Calculated properties

Sc-Co-Al compound Sc₂Co₃Al (space group R3̄m, #166), Al-site Cd, 1/4 substitution by HSE06 (remark: doubtful: the cells may be in different spin or electronic states, so their differences needn't come from the stated change) => density of states within about 0.4 eV of the Fermi energy 0.482 states/eV per atom
Rb₄BeP₂ (rubidium beryllium phosphide), (112̄0) thin film, thickness ≈ 9 Å, indices referred to the ordered cell, Cd substituted for the outermost Be by HSEsol => ionization potential 2.9 eV
Sr-Mg-Au-Ga compound Sr₃Mg₂Au₄Ga₂ (space group P3̄m1, #164), neutral vacant Sr site (12-fold site), 33 atoms per supercell by mBEEF => density of states within about 0.4 eV of the Fermi energy 0.491 states/eV per atom
potassium cuprate(III) (KCuO₂), (100) thin film, ca. 9 Å thick by HSE06 => ionization potential 5.0 eV
gallium antimonide (GaSb) (space group Fm3̄m, #225) by r²SCAN => length of lattice vector a 5.737 Å, ρ_calc 6.736 g/cm3, average nearest-neighbour interatomic distance 2.868 Å, mean bond length at the Ga site for 6-fold coordination 2.868 Å; vs measured: GaSb (F-43m): density 5.6137 g/cm³ (single crystal, 298 K)
D019 Ir₃W, (101̄1) slab, d_slab = 16.1 Å by r²SCAN => specific surface energy 3.5 J/m^2
I₄SSeSr₄ (space group C2/m, #12) by PBEsol+D3 (remark: doubtful) => electron effective mass m* 0.59 m₀
TaW₂Mo₂Si₁₀ (tantalum tungsten molybdenum silicide) (space group I4/mmm, #139), Si-site Sn (next to 5 Si, 1 Ta and 4 W), 5% Sn doping by PBEsol => density of states within about 0.4 eV of the Fermi energy 0.188 states/eV per atom
W-Mo-Co-Ni compound W₄Mo₄CoNi (space group P1, #1) by r²SCAN => formation energy 0.2 eV/atom
Pd6InSb (space group P4/mmm), neutral Sb vacancy, 32-atom cell by r²SCAN => mean outward displacement of first-shell atoms from the defect site -0.003 Å, displacement d_max of the most displaced host atom 0.131 Å
As₄Ca₅P₄ (space group C2/m, #12) by PBEsol (remark: without LO-TO splitting) => highest Γ-point phonon frequency 458 cm-1
Pt₅Ge (platinum germanide) (space group C2/m, #12), (110) slab, d_slab = 8.9 Å by BEEF-vdW => density of states within about 0.2 eV of the Fermi energy 0.940 states/eV per atom